Simulation summary

PBEsol predicts that a sheet of AuGaSSe (on the lattice of InGaSSe) has a N(E) within ~0.2 eV of EF of 0.593 states/eV per atom. PBE gives tungsten triselenide (Pm-3m, No. 221) a N(E) within ~0.2 eV of EF of 0.761 states/eV per atom. r2SCAN predicts that Sr2HfMnO6 (P4/mmm, No. 123) (remark: not the ground state; doubtful) has a N(E) within ~0.2 eV of EF of 0.128 states/eV per atom and a spin polarization near EF of -11.25 %. r2SCAN gives a free-standing 2D crystal of Sc2Sn2S5 (same cell size and shape as Sc2Ge2S5) a N(E) within ~0.2 eV of EF of 0.112 states/eV per atom.